DFT results

Crystal	Symmetry	Functional	Remark	Energy of mixing from Hf3N4 and Ge3N4 in the I-43d structure [meV/atom]
HfGe<sub>2</sub>N<sub>4</sub>	I-42d, #122	r²SCAN+D3(BJ)	doubtful: the cell and its end members may not have kept one structure	80.24